* hexagonal sodium antimonide in P63/mmc, #194: r2SCAN heat of formation -0.58 eV atom⁻¹ [lab value: formation enthalpy = -227 kJ/mol (hexagonal, 298 K)]
* Ge4STe3 in Pm, #6: LDA heat of formation -0.12 eV atom⁻¹
* lanthanum copper oxyselenide (LaCuOSe) in P4/nmm, #129: PBEsol heat of formation -2.07 eV atom⁻¹
* PbSi2C3 in Imm2, #44: PBE+D3 (remark: doubtful: it includes the strain energy of another functional's geometry) heat of formation 0.37 eV atom⁻¹
* HfTiS2Se2 in Pm, #6, nanosheet, 1-layer slab: LDA (remark: doubtful: it includes the strain energy of another functional's geometry) heat of formation -1.39 eV atom⁻¹
* xenotime-type scandium arsenate: LDA (remark: doubtful: it includes the strain energy of another functional's geometry) heat of formation -2.53 eV atom⁻¹
* HfTiNi2Sn2 in Pmn21, #31: PET-OMat-S (machine-learned potential) heat of formation -0.58 eV atom⁻¹
* CoNi3Si2 in P21/m, #11: MACE-MPA-0 (machine-learned potential) heat of formation -0.52 eV atom⁻¹
* CoMnAs2 in Pmn21, #31: LDA (remark: doubtful: it includes the strain energy of another functional's geometry) heat of formation -0.23 eV atom⁻¹
* Mg3In2SiO8 in Cm, #8: PBE heat of formation -2.28 eV atom⁻¹
* MgSn2Pb2Se3Te2 in Cm: PBEsol (remark: doubtful: it includes the strain energy of another functional's geometry) heat of formation -0.50 eV atom⁻¹
* Pd4GeSi in C2/m, #12: PET-OMAD-S (machine-learned potential) (remark: doubtful) heat of formation -0.59 eV atom⁻¹
* Si3C2Ge in C2221, #20: LDA (remark: doubtful: it includes the strain energy of another functional's geometry) heat of formation 0.17 eV atom⁻¹
* Ti2NbVO8 in C222: PBEsol heat of formation -2.86 eV atom⁻¹
* ZrGeSi4N8 in F-43m, #216: PBEsol heat of formation -0.98 eV atom⁻¹
* barium disulfide (BaS2) in Cmmm, #65: PBEsol+D3 (remark: doubtful: it includes the strain energy of another functional's geometry) heat of formation -1.48 eV atom⁻¹